Computed values

formula; space group; method; result
AgBiZnO4; Imma, orthorhombic; r²SCAN; "fraction of incident sunlight absorbed by an opaque specimen 81 %; fraction of daylight transmitted by a 10-nm-thick film 71 %; width of the hyperbolic frequency range 0.00 eV; mean imaginary part of the interband dielectric function from 800 to 2500 nm 4.1"
Ba2CrTaSe6; C2/m, monoclinic; HSE06; calculated Eg 1.1 eV
ZrCoNi4; F-43m, cubic; r²SCAN; "μ_0M_s 0.41 T; degree of spin polarisation at the Fermi energy -55 %"
C30H2F20O4Pt; P-1; r2SCAN+rVV10; "avg. Bader charge (Pt) 1.05 e; avg. Bader charge (H) 0.09 e; avg. Bader charge (C) 0.54 e; avg. Bader charge (O) -1.09 e; avg. Bader charge (F) -0.66 e"
Rb3Sn2I5Br2; I4/mmm, tetragonal; r2SCAN+rVV10; "Bader volume averaged over Rb sites 33.9 Å3; Bader volume averaged over Sn sites 23.2 Å3; Bader volume averaged over I sites 53.7 Å3; Bader volume averaged over Br sites 49.7 Å3"
Ca2MgRu2; Immm, orthorhombic; r²SCAN; Fermi-level density of states 0.32 per eV per atom
Y6Rh5Pd; Cmmm, orthorhombic; r²SCAN; "distance between the nearest yttrium and rhodium atoms 2.95 Å; distance between the nearest yttrium and palladium atoms 2.98 Å"
Ti2NiB2; P4/mbm, tetragonal; r²SCAN; "real dielectric function ε1(633 nm) 13; ε″(633 nm) 20"
SnP4O11; P-1; r²SCAN; "distance between the nearest phosphorus and oxygen atoms 1.45 Å; distance between the nearest tin and oxygen atoms 2.23 Å"
Ca2CrVO6; P21/c, monoclinic; r2SCAN+U shifted to the HSE06 gap; "calculated optical absorption onset relative to Eg 0.42 eV; E_onset (direct absorption, α = 10/μm) 2.64 eV; direct absorption coefficient at 589 nm 0.00 per μm; ideal solar cell efficiency for a 0.5 μm thick absorber with direct absorption only 11.5 %"
CaVSi2O7; C2, monoclinic; r2SCAN+U; "dE_g/dP 4.8 meV/GPa; calculated volume deformation potential of the band gap aV -0.75 eV; calculated change in the smallest direct energy gap per unit volumetric strain -0.71 eV; relative change in magnetic moment per unit volumetric strain, (dM/M)/(dV/V) 0.44; B 155 GPa"
CuGa; C2/m, monoclinic; r²SCAN; "Cu-3d N(EF) per eV per Cu atom 0.084; Ga-4s N(EF) per eV per Ga atom 0.099; Ga-4p N(EF) per eV per Ga atom 0.23"